First-principles data

Task: estimate the hybrid DFT (HSE06) result for Ca$_{2}$Cl$_{9}$Cs$_{3}$Mg (space group P-3m1).
Answer: theoretical band gap 6.88 eV

Q: What does hybrid DFT (HSE06) give for Cs2C3HO3N3·2H2O (space group Imm2)?
A: The theoretical band gap is 5.98 eV.

Task: estimate the hybrid DFT (HSE06) result for B$_{3}$Na$_{3}$O$_{9}$Pm$_{2}$ (space group Amm2) (remark: 4f levels left out).
Answer: theoretical band gap 5.52 eV

Task: estimate the r²SCAN+rVV10 result for Cd$_{2}$PaSe$_{6}$Tl$_{3}$ (space group C2/m).
Answer: theoretical band gap 1.38 eV